Calculated properties

With r²SCAN, we obtain for a neutral Zr vacancy in Hf3ZrO8 (Pm) (48-atom cell) an average nearest-neighbor outward relaxation at the defect site of 0.116 Å and a largest displacement of a host atom of 0.272 Å.
Calculations on K4InBr5 (#87) with PBEsol yield a Debye temperature derived from elastic moduli of 157.9 K.
With vdW-DF-cx, we obtain for a neutral aluminum-site vacancy (next to 3 Ni and 3 Pt) in Pt2NiCuAl6 (#156) (relative to the pure elements, supercell of 30 atoms) (remark: doubtful: it includes the strain energy of another functional's geometry) a defect formation enthalpy ΔH_f of 2.7 eV.
Calculations on As substituting for Ge (9-fold site) in LaNi6Ge4 (P-6m2) (1 in 12) with HSE06 (remark: doubtful: it includes the strain energy of another functional's geometry) yield a substitutional energy of -0.2 eV.
Calculations on a lithium dopant on a silver site in Ca2AgAl7 (#115) (1-in-4 replacement) with SOGGA (remark: doubtful: it includes the strain energy of another functional's geometry) yield a substitutional energy of 0.4 eV.
Calculations on Pb substituting for Au in K2AuP (Cmcm) (1 in 8) with PBEsol (remark: doubtful) yield a substitutional energy of 1.6 eV.
With PET-OMat-S (machine-learned potential), we obtain for CoSiGe (#216) a modulus of rigidity (Hill average) of 54.01 GPa, an isotropic Young's modulus in the Voigt–Reuss–Hill (VRH) scheme of 144.4 GPa, a mixing energy relative to CoSi2 and CoGe2 in the Fm-3m structure of 35.64 meV/atom, a ν_H of 0.336, an isotropic aggregate V_P of 5.885 km/s and an aggregate shear-wave velocity V_S of 2.922 km/s.
With r2SCAN+rVV10, we obtain for the (110) surface of Mg4ZnGa (P4/mmm) (6.9 Å film) a specific surface energy of 0.9 J/m2.
With rev-vdW-DF2, we obtain for Rh2In2Sn(100) (#127) (film thickness 10.6 Å) (remark: doubtful: it includes the strain energy of another functional's geometry) a specific surface energy of 1.2 J/m2.
Calculations on NiAg2Cu2Al5 (Cm) with revTPSS yield a density of states within about 0.4 eV of the Fermi energy of 0.246 states/eV per atom.
Calculations on a vanadium dopant on a copper site (site 2 of 2) in kesterite-type Cu2ZnGeTe4 (1-in-8 replacement) with PET-OMat-S+D3(BJ) (machine-learned potential) yield a substitutional energy of 1.0 eV.
Calculations on Ti2V2Mn(101) (#139) (film thickness 11.8 Å) with WC yield a calculated band gap E_g of 0.0 eV.
Calculations on a neutral cobalt-site vacancy (site 2 of 5) in Co7Ni5 (#25) (Co-rich limit, 36-atom supercell) with r²SCAN yield a defect formation enthalpy ΔH_f of 1.7 eV.
Calculations on K4CdBi2(11-20) (#166) (film thickness 12.2 Å) with r²SCAN yield an electron affinity of 2.5 eV.
With r2SCAN+SOC, we obtain for Nb2WCN2(11-20) (#187) (film thickness 5.9 Å) a density of states within about 0.2 eV of the Fermi energy of 0.492 states/eV per atom.
With r²SCAN, we obtain for Pb2SnSTeSe (#63) a heat of formation of -0.5 eV atom⁻¹.
Calculations on a nickel dopant on a palladium site (site 4 of 4) in TaPd3 (#11) (1-in-24 replacement) with r²SCAN yield a substitutional energy of 0.4 eV.
With rev-vdW-DF2, we obtain for a two-dimensional crystal of Pb2ZnO2Cl2 (#12) (2L) a cleaving energy of 0.4 J/m2.
With BEEF-vdW, we obtain for CoNiZn2(110) (#225) (film thickness 8.0 Å) a total magnetic moment per atom of 0.1 μB/atom.
With r²SCAN, we obtain for a neutral aluminum-site vacancy (site 3 of 3) in Zr2CoAl8 (#123) (33-atom supercell) a density of states within about 0.4 eV of the Fermi energy of 0.339 states/eV per atom.
With HSE06, we obtain for alpha-RbN3 (#140) a calculated maximum gap around the Fermi energy of 5.551 eV and a calculated energy gap between occupied and unoccupied states of 5.551 eV.
With PBEsol, we obtain for AgInSTe(010) (#9) (film thickness 8.6 Å) an electron affinity of 4.4 eV.
Calculations on Hf4NbN5(001) (#87) (film thickness 6.7 Å) with r²SCAN (remark: doubtful) yield a density of states within about 0.2 eV of the Fermi energy of 0.246 states/eV per atom.
With PBEsol, we obtain for ScTiNi2Pd4 (#115) a density of states within about 0.4 eV of the Fermi energy of 0.685 states/eV per atom and a mixing energy relative to ScTiPd6 and ScTiNi6 in the P4/mmm structure of 23.16 meV/atom.
With r²SCAN, we obtain for Ta5MoCo4 (#123) a density of states within about 0.4 eV of the Fermi energy of 1.079 states/eV per atom.
Calculations on Si5C3(11-20) (#156) (film thickness 7.9 Å) with r²SCAN yield a mean distance to the closest neighbouring atom of 1.840 Å, an extent of the slab's atomic coordinates along the surface normal of 7.783 Å and a minimum distance between any two atoms of 1.737 Å.
With CHGNet 0.3.0 (machine-learned potential), we obtain for LuTlS2(11-20) (#166) (film thickness 3.9 Å) a specific surface energy of 0.4 J/m2.
With HSE06, we obtain for Ga3As2Sb(10-10) (#157) (film thickness 12.3 Å) an E_vac − E_VBM of 5.2 eV.
With LDA, we obtain for a neutral aluminum-site vacancy (next to 5 Al, 4 Co and 1 Sc) in ScCo4Al8 (#139) (relative to the pure elements, supercell of 26 atoms) (remark: doubtful: it includes the strain energy of another functional's geometry) a defect formation enthalpy ΔH_f of 2.4 eV.
Calculations on InSnBi(110) (#216) (film thickness 7.8 Å) with PET-OMat-S (machine-learned potential) yield a specific surface energy of 0.2 J/m2.
Calculations on Mo2As2P (#44) with r2SCAN+D3(BJ)-ATM yield an average volume per atom of 17 Å³ per atom.
With r2SCAN+D4, we obtain for In substituting for Al in Ga2AlN2As (Imm2) (1 in 5) a substitutional energy of 1.7 eV.